First-principles data

* Pt(111) with one fcc-bound O atom per four top-layer Pt atoms (2×2 periodicity), surface Pt atom (bonded to 9 Pt, and to C of the adsorbate; 1.0 Å below the adsorbate-free surface's top heavy atom; one of 2 alike) beside the adsorbed product of the step Ru(dmbd)(CO)3 → Ru(dmbd)(CO)2* + CO* (dmbd = 2,3-dimethylbutadiene), adsorption density 0.94 nm⁻²: RPBE ΔSCF on r2SCAN+rVV10 geometries (remark: its lab check passed, but had no case like this; the program warned about the relaxation's electronic state; the product may have lower forms) Pt 4f7/2 core-level binding energy (CLBE, Fermi-level reference, aligned to one measured peak) 71.36 eV, XPS chemical shift of Pt 4f7/2 from the substrate component 0.29 eV